r²SCAN gives La2MgIr3Ge4 (P-4m2) an average partial charge on lanthanum by Bader partitioning of 1.59 e, an average partial charge on magnesium by Bader partitioning of 1.57 e, an average partial charge on iridium by Bader partitioning of -1.33 e and an average partial charge on germanium by Bader partitioning of -0.19 e.

r²SCAN predicts that Mn2Rh5AlB2 (P4/mbm) has an average partial charge on manganese by Bader partitioning of 0.98 e, an average partial charge on rhodium by Bader partitioning of -0.80 e, an average partial charge on aluminum by Bader partitioning of 1.97 e and an average partial charge on boron by Bader partitioning of 0.04 e.

r²SCAN predicts that Y2CoNiSi4 (Amm2) has an average partial charge on yttrium by Bader partitioning of 1.69 e, an average partial charge on cobalt by Bader partitioning of -1.06 e, an average partial charge on nickel by Bader partitioning of -1.01 e and an average partial charge on silicon by Bader partitioning of -0.33 e.

r²SCAN predicts that Ta5Mo (P2/m) has an average partial charge on tantalum by Bader partitioning of 0.10 e and an average partial charge on molybdenum by Bader partitioning of -0.51 e.

r²SCAN predicts that Na2Sc2ZrS6 (C2/m) has an average partial charge on sodium by Bader partitioning of 0.87 e, an average partial charge on scandium by Bader partitioning of 1.88 e, an average partial charge on zirconium by Bader partitioning of 2.23 e and an average partial charge on sulfur by Bader partitioning of -1.29 e.

r²SCAN gives ScNbFe4 (F-43m) an average partial charge on scandium by Bader partitioning of 1.49 e, an average partial charge on niobium by Bader partitioning of 0.72 e and an average partial charge on iron by Bader partitioning of -0.55 e.

r²SCAN gives Zr3ZnC (Cmcm) an average partial charge on zirconium by Bader partitioning of 1.31 e, an average partial charge on zinc by Bader partitioning of -1.64 e and an average partial charge on carbon by Bader partitioning of -2.29 e.

r²SCAN+U+rVV10 predicts that Tl2VBr5 (Cmcm) has an average partial charge on thallium by Bader partitioning of 0.72 e, an average partial charge on vanadium by Bader partitioning of 1.63 e and an average partial charge on bromine by Bader partitioning of -0.61 e.

r²SCAN gives Ta2VPt (Ama2) an average partial charge on tantalum by Bader partitioning of 0.72 e, an average partial charge on vanadium by Bader partitioning of 0.79 e and an average partial charge on platinum by Bader partitioning of -2.22 e.

r²SCAN predicts that LiSrSmS3 (C2/m) has an average partial charge on lithium by Bader partitioning of 0.90 e, an average partial charge on strontium by Bader partitioning of 1.55 e, an average partial charge on samarium by Bader partitioning of 1.94 e and an average partial charge on sulfur by Bader partitioning of -1.46 e.

r²SCAN gives Y2MnGaC (P4/mmm) an average partial charge on yttrium by Bader partitioning of 1.64 e, an average partial charge on manganese by Bader partitioning of 0.36 e, an average partial charge on gallium by Bader partitioning of -1.61 e and an average partial charge on carbon by Bader partitioning of -2.04 e.

r²SCAN gives ZrPt2 (I4/mmm) an average partial charge on zirconium by Bader partitioning of 1.90 e and an average partial charge on platinum by Bader partitioning of -0.95 e.

r²SCAN predicts that Ca2Cu5Ga4 (Fmmm) has an average partial charge on calcium by Bader partitioning of 1.40 e, an average partial charge on copper by Bader partitioning of -0.40 e and an average partial charge on gallium by Bader partitioning of -0.20 e.

r²SCAN gives Y2PtZn (Amm2) an average partial charge on yttrium by Bader partitioning of 1.62 e, an average partial charge on platinum by Bader partitioning of -2.15 e and an average partial charge on zinc by Bader partitioning of -1.10 e.

r²SCAN gives Ba2CuAu3 (Fmmm) an average partial charge on barium by Bader partitioning of 1.34 e, an average partial charge on copper by Bader partitioning of -0.18 e and an average partial charge on gold by Bader partitioning of -0.83 e.

r²SCAN gives Nb2Rh2InBi (I-42d) an average partial charge on niobium by Bader partitioning of 1.25 e, an average partial charge on rhodium by Bader partitioning of -1.30 e, an average partial charge on indium by Bader partitioning of 0.17 e and an average partial charge on bismuth by Bader partitioning of -0.09 e.